Computed values

formula, case, theory, remark, result
an O vacancy with added H near the interface of amorphous SiO2 on amorphous InGaZnO4, 1.3 Å into the amorphous InGaZnO4 from interface 1, TASK, one site in one model; a metastable level in HSE06; the passivant doesn't stay bonded at the defect; includes a wider rearrangement of the stack; the same calculation in HSE06 missed its lab check, "Et − Ev (+2/+1), a-InGaZnO4 1.39 eV"
N on O's site near the interface of amorphous Al2O3 on amorphous InGaZnO4, 2.5 Å into the amorphous InGaZnO4 from interface 1, TASK, one site in one model; the glass itself may hold the carrier; includes a wider rearrangement of the stack; the same calculation in HSE06 missed its lab check, "Et − Ev (+1/-1), a-InGaZnO4 0.69 eV"